crystal, system, theory, remark, ⁶⁷Zn NMR quadrupolar coupling parameter C_Q [MHz]
InGaZnO₄ in the amorphous phase, "Zn atom (bonded to 5 O; 3.22 Å from the defect) at interstitial H (charge -1; as a hydroxyl; nearest metals Ga at 2.3 Å, Ga at 2.4 Å, Ga at 2.7 Å, Zn at 2.7 Å and Zn at 2.7 Å)", HSE06 on r2SCAN geometries, "such values missed their lab check; a learned potential made the glass; the structure isn't a minimum in HSE06; it may ionize in a larger cell; metals trap two of the electrons, and in HSE06 such forms are almost never as stable as charge +1; includes a lasting rearrangement of the glass", 14.8